formula, symmetry, system, method, remark, result, lab value
Ba2FeTaO6, P4/mmm, -, DFT (PBE), not the ground state, heat of formation -2.59 eV per atom, -
RuIrCo, "Imm2, #44", "ε_[001] = -0.8%, uniaxial", PET-OMat-S (machine-learned potential), -, total energy per atom referenced to zero strain 1.074 meV per atom; applied uniaxial stress (σ > 0 for tension) -3.485 GPa, -
ordered Mg2Ge0.5Sn0.5O4, "P3m1, #156", -, rigid-ion Morse (force field), -, wavenumber of the lowest-lying optical phonon at the Brillouin zone centre (negative if imaginary) -98.91 cm-1, -
ordered GeSe0.75Te0.25, "Pm, #6", -, rev-vdW-DF2, -, heat of formation -0.19 eV per atom, -
PtCo2NiSi4, "Pm, #6", -, DFT (PBE), doubtful: it includes the strain energy of another functional's geometry, heat of formation -0.55 eV per atom, -
ordered PbZr0.5Ti0.5O3, "Pmm2, #25", space group Pmm2 prior to optimization, PW91, -, computed smallest direct gap 2.220 eV, -
Au2HgSiTe4, I-42m, -, SevenNet-0 (machine-learned potential), -, elastic stiffness constant C44 4.86 GPa; ν_VRH 0.441; vL (polycrystal) 2.647 km s⁻¹; transverse sound velocity vt of the polycrystalline aggregate 0.862 km s⁻¹; Debye temperature (elastic) 92.00 K, -
SrMgH4, "P4/mmm, #123", -, AM05, -, computed E_gap 0.00 eV, -
zincblende GaAs, "F-43m, #216", -, DFT (r2SCAN), -, bulk elastic modulus 72 GPa, "bulk modulus = 74.8 GPa (single crystal, 300 K, from single-crystal elastic constants)"
InAlCdO4, "R3m, #160", -, DFT (PBE), -, wavenumber of the lowest-lying optical phonon at the Brillouin zone centre (negative if imaginary) 69.20 cm-1, -
In2CdS4, "Fd-3m, #227", -, DFT (LDA), -, direction-averaged hole mass mh (harmonic mean) 0.906 m_e, hole mass = 0.3 m_e
zincblende AlAs, -, -, GW (G₀W₀@PBEsol), -, computed E_gap 2.04 eV, band gap = 2.2 eV (298 K)